With r²SCAN, we obtain for polar orthorhombic (Pca21) HfO2 with Se on 6.25% of the anion sites (stress-free, Hf32O60Se4 cell, single domain, axis 1 the long one and 3 along the polarization as counted from fluorite) (remark: not checked against measurements) a piezoelectric tensor element e33 of -1.42 C/m², a piezoelectric tensor element e31 of -1.24 C/m², a piezoelectric tensor element e32 of -0.74 C/m², a piezoelectric tensor element e15 of -0.13 C/m² and a piezoelectric tensor element e24 of 0.45 C/m².
Calculations on Sc,Mo-codoped polar orthorhombic HfO2 (Pca2₁) with 12.5% Sc and 6.25% Mo on the cation sites (0 GPa, Hf26Sc4Mo2O64 quasirandom supercell, single configuration, single domain, 1-axis on the long axis, 3-axis on the polarization vector as defined from cubic fluorite) with LDA (remark: not checked against measurements) yield a piezoelectric tensor element e33 of -1.65 C/m², a piezoelectric tensor element e31 of -1.82 C/m², a piezoelectric tensor element e32 of -1.62 C/m², a piezoelectric tensor element e15 of -0.31 C/m² and a piezoelectric tensor element e24 of 0.70 C/m².
Calculations on polar orthorhombic (space group No. 29) ZrO2 co-substituted with La (3.12% of cation sites) and Sc (3.12% of cation sites) plus compensating O-site vacancies (1.56% of O sites) (0 GPa, Zr30LaScO63 quasirandom supercell, single configuration, single domain, 1-axis on the long axis, 3-axis on the polarization vector as defined from cubic fluorite) with r²SCAN+rVV10 (remark: not checked against measurements) yield a piezoelectric tensor element e33 of -1.65 C/m², a piezoelectric tensor element e31 of -1.52 C/m², a piezoelectric tensor element e32 of -2.02 C/m², a piezoelectric tensor element e15 of -0.24 C/m² and a piezoelectric tensor element e24 of 0.65 C/m².
Calculations on V/N co-substituted polar orthorhombic HfO2, V at 12.5% of the cation sublattice and N at 6.25% of the anion sublattice (0 GPa, Hf28V4O60N4 quasirandom supercell, single configuration, single domain, 1-axis on the long axis, 3-axis on the polarization vector as defined from cubic fluorite) with r²SCAN (remark: not checked against measurements) yield a piezoelectric tensor element e33 of -2.00 C/m², a piezoelectric tensor element e31 of -3.01 C/m², a piezoelectric tensor element e32 of -1.31 C/m², a piezoelectric tensor element e15 of -0.56 C/m² and a piezoelectric tensor element e24 of 0.47 C/m².
Calculations on Cd-doped wurtzite ZnO with Cd on 8.33% of cation sites ((0001) layer biaxially strained by -1%, one quasi-random Zn44Cd4O48 structure, one polar domain) with LDA (remark: not checked against measurements) yield a piezoelectric tensor element e33 of 1.24 C/m², a piezoelectric tensor element e31 of -0.77 C/m², a piezoelectric tensor element e15 of -0.58 C/m² and an e31,f of -1.41 C/m².
Calculations on polar orthorhombic (space group No. 29) Hf0.5Zr0.5O2 co-substituted with Gd (6.25% of cation sites) and Si (3.12% of cation sites) plus compensating O-site vacancies (1.56% of O sites) (0 GPa, Zr15Hf14Gd2SiO63 quasirandom supercell, single configuration, single domain, 1-axis on the long axis, 3-axis on the polarization vector as defined from cubic fluorite) with LDA (remark: not checked against measurements) yield a piezoelectric tensor element e33 of -0.92 C/m², a piezoelectric tensor element e31 of -0.49 C/m², a piezoelectric tensor element e32 of -1.07 C/m², a piezoelectric tensor element e15 of 0.14 C/m² and a piezoelectric tensor element e24 of 0.83 C/m².
Calculations on polar orthorhombic (Pca21) Hf0.5Zr0.5O2 with Sr on 3.12% of the cation sites, compensating vacancies on 1.56% of the O sites and uncompensated vacancies on 1.56% of the O sites (stress-free, one quasi-random Zr16Hf15SrO62 cell, single domain, axis 1 the long one and 3 along the polarization as counted from fluorite) with GGA-PBEsol (remark: not checked against measurements) yield a piezoelectric tensor element e33 of -0.99 C/m², a piezoelectric tensor element e31 of -0.85 C/m², a piezoelectric tensor element e32 of -1.15 C/m², a piezoelectric tensor element e15 of 0.05 C/m² and a piezoelectric tensor element e24 of 0.80 C/m².
Calculations on Sc/Cl co-substituted polar orthorhombic ZrO2, Sc at 6.25% of the cation sublattice and Cl at 3.12% of the anion sublattice (0 GPa, Zr30Sc2O62Cl2 quasirandom supercell, single configuration, single domain, 1-axis on the long axis, 3-axis on the polarization vector as defined from cubic fluorite) with LDA (remark: not checked against measurements) yield a piezoelectric tensor element e33 of -1.89 C/m², a piezoelectric tensor element e31 of -1.31 C/m², a piezoelectric tensor element e32 of -1.74 C/m², a piezoelectric tensor element e15 of -0.23 C/m² and a piezoelectric tensor element e24 of 0.68 C/m².
With HSE, we obtain for Ba,Ta-codoped polar orthorhombic HfO2 (Pca2₁) with 6.25% Ba and 12.5% Ta on the cation sites (0 GPa, Hf26Ta4Ba2O64 quasirandom supercell, single configuration, single domain, 1-axis on the long axis, 3-axis on the polarization vector as defined from cubic fluorite) (remark: not checked against measurements) a piezoelectric tensor element e33 of -1.86 C/m², a piezoelectric tensor element e31 of -3.21 C/m², a piezoelectric tensor element e32 of -2.24 C/m², a piezoelectric tensor element e15 of -0.54 C/m² and a piezoelectric tensor element e24 of 0.30 C/m².
With HSE, we obtain for wurtzite GaN co-doped with Be (25% of cation sites) and Ge (25% of cation sites) (fully relaxed, single Ga24Be12Ge12N48 SQS, single domain) (remark: not checked against measurements) a piezoelectric tensor element e33 of 0.52 C/m², a piezoelectric tensor element e31 of -0.24 C/m², a piezoelectric tensor element e15 of -0.16 C/m² and an e31,f of -0.35 C/m².
Calculations on wurtzite GaN with Zn on 37.5% of the cation sites and Mo on 12.5% of the cation sites (stress-free, one quasi-random Ga24Zn18Mo6N48 cell, single domain) with HSE (remark: not checked against measurements; only r2SCAN+rVV10 found the lowest electronic state) yield a piezoelectric tensor element e33 of 0.50 C/m², a piezoelectric tensor element e31 of -0.19 C/m², a piezoelectric tensor element e15 of -0.10 C/m² and an e31,f of -0.37 C/m².
With GGA-PBEsol, we obtain for wurtzite GaN co-doped with Ca (12.5% of cation sites) and Ge (12.5% of cation sites) (fully relaxed, single Ga36Ca6Ge6N48 SQS, single domain) (remark: not checked against measurements) a piezoelectric tensor element e33 of 0.85 C/m², a piezoelectric tensor element e31 of -0.39 C/m², a piezoelectric tensor element e15 of -0.31 C/m² and an e31,f of -0.67 C/m².
With r²SCAN, we obtain for wurtzite ZnO co-doped with Na (16.7% of cation sites) and B (16.7% of cation sites) (fully relaxed, single Zn32Na8B8O48 SQS, single domain) (remark: not checked against measurements) a piezoelectric tensor element e33 of 1.14 C/m², a piezoelectric tensor element e31 of -0.35 C/m², a piezoelectric tensor element e15 of -0.35 C/m² and an e31,f of -0.90 C/m².
With GGA-PBEsol, we obtain for polar orthorhombic (Pca21) HfO2 with Eu on 18.8% of the cation sites and compensating vacancies on 4.69% of the O sites (0 GPa, Hf26Eu6O61 quasirandom supercell, single configuration, single domain, 1-axis on the long axis, 3-axis on the polarization vector as defined from cubic fluorite) (remark: not checked against measurements; the polar phase is strongly distorted; a more distorted form of the stress-free polar phase is lower; functionals disagree widely) a piezoelectric tensor element e33 of -1.11 C/m².
With r²SCAN, we obtain for polar Pca2₁ Hf0.5Zr0.5O2 with anion-site N at 3.12% and charge-compensating O vacancies at 1.56% of the O sites ((111) film, -2% biaxial strain, Hf16Zr16O61N2 SQS cell, single domain, axis 1 = long axis, axis 3 ∥ P (fluorite reference)) (remark: not checked against measurements) a piezoelectric tensor element e33 of -1.31 C/m², a piezoelectric tensor element e31 of -1.12 C/m², a piezoelectric tensor element e32 of -1.53 C/m², a piezoelectric tensor element e15 of -0.11 C/m² and a piezoelectric tensor element e24 of 0.74 C/m².
Calculations on polar orthorhombic (Pca21) Hf0.5Zr0.5O2 with K on 6.25% of the cation sites and compensating vacancies on 4.69% of the O sites (0 GPa, Hf15Zr15K2O61 quasirandom supercell, single configuration, single domain, 1-axis on the long axis, 3-axis on the polarization vector as defined from cubic fluorite) with GGA-PBEsol (remark: not checked against measurements; a more distorted form of the stress-free polar phase is lower) yield a piezoelectric tensor element e33 of -1.10 C/m², a piezoelectric tensor element e31 of -1.19 C/m², a piezoelectric tensor element e32 of -1.59 C/m², a piezoelectric tensor element e15 of -0.19 C/m² and a piezoelectric tensor element e24 of 0.49 C/m².
Calculations on polar orthorhombic (Pca21) HfO2 with Tm on 6.25% of the cation sites and compensating vacancies on 1.56% of the O sites (0 GPa, Hf30Tm2O63 quasirandom supercell, single configuration, single domain, 1-axis on the long axis, 3-axis on the polarization vector as defined from cubic fluorite) with GGA-PBEsol (remark: not checked against measurements) yield a piezoelectric tensor element e33 of -1.24 C/m², a piezoelectric tensor element e31 of -1.30 C/m², a piezoelectric tensor element e32 of -1.32 C/m², a piezoelectric tensor element e15 of -0.18 C/m² and a piezoelectric tensor element e24 of 0.65 C/m².
Calculations on Sc,W-codoped polar orthorhombic HfO2 (Pca2₁) with 12.5% Sc and 6.25% W on the cation sites (0 GPa, Hf26Sc4W2O64 quasirandom supercell, single configuration, single domain, 1-axis on the long axis, 3-axis on the polarization vector as defined from cubic fluorite) with GGA-PBEsol (remark: not checked against measurements) yield a piezoelectric tensor element e33 of -1.53 C/m², a piezoelectric tensor element e31 of -2.17 C/m², a piezoelectric tensor element e32 of -1.64 C/m², a piezoelectric tensor element e15 of -0.38 C/m² and a piezoelectric tensor element e24 of 0.62 C/m².
With LDA, we obtain for polar Pca2₁ ZrO2 with anion-site C at 1.56% and charge-compensating O vacancies at 1.56% of the O sites (fully relaxed Zr32CO62 supercell, single-domain, x_1 along the long axis and x_3 along P, with P referenced to fluorite) (remark: not checked against measurements) a piezoelectric tensor element e33 of -1.33 C/m², a piezoelectric tensor element e31 of -0.66 C/m², a piezoelectric tensor element e32 of -1.42 C/m², a piezoelectric tensor element e15 of -0.03 C/m² and a piezoelectric tensor element e24 of 1.00 C/m².
Calculations on polar orthorhombic (Pca21) Hf0.75Zr0.25O2 with Ga on 12.5% of the cation sites and compensating vacancies on 3.12% of the O sites (stress-free, one quasi-random Hf21Zr7Ga4O62 cell, single domain, axis 1 the long one and 3 along the polarization as counted from fluorite) with r²SCAN (remark: not checked against measurements; the polar phase is strongly distorted) yield a piezoelectric tensor element e33 of -1.30 C/m², a piezoelectric tensor element e31 of -1.70 C/m², a piezoelectric tensor element e32 of -1.40 C/m², a piezoelectric tensor element e15 of -0.20 C/m² and a piezoelectric tensor element e24 of 0.55 C/m².
With HSE, we obtain for Ca,Mo-codoped polar orthorhombic HfO2 (Pca2₁) with 3.12% Ca and 3.12% Mo on the cation sites (0 GPa, Hf30CaMoO64 quasirandom supercell, single configuration, single domain, 1-axis on the long axis, 3-axis on the polarization vector as defined from cubic fluorite) (remark: not checked against measurements) a piezoelectric tensor element e33 of -1.59 C/m², a piezoelectric tensor element e31 of -2.88 C/m², a piezoelectric tensor element e32 of -1.77 C/m², a piezoelectric tensor element e15 of -0.45 C/m² and a piezoelectric tensor element e24 of 0.55 C/m².
Calculations on polar orthorhombic (Pca21) Hf0.75Zr0.25O2 with Ca on 3.12% of the cation sites and compensating vacancies on 1.56% of the O sites (0 GPa, Hf23Zr8CaO63 quasirandom supercell, single configuration, single domain, 1-axis on the long axis, 3-axis on the polarization vector as defined from cubic fluorite) with r²SCAN+rVV10 (remark: not checked against measurements) yield a piezoelectric tensor element e33 of -1.36 C/m², a piezoelectric tensor element e31 of -1.31 C/m², a piezoelectric tensor element e32 of -1.53 C/m², a piezoelectric tensor element e15 of -0.20 C/m² and a piezoelectric tensor element e24 of 0.61 C/m².